When a surface Si atom (bonded to 3 Co, and to N of the adsorbate; 0.1 Å above the adsorbate-free surface's top heavy atom) beside intact adsorbed ZrCp(NMe2)3 on pristine CoSi2(111) terminated by a complete Si–Co–Si triple layer (0.91 nm⁻² coverage) is calculated with r2SCAN+rVV10, the shortest bond length Si-Co is 2.26 Å, the longest bond length Si-Co is 2.31 Å and the bond length Si-N (to the adsorbate) is 1.88 Å.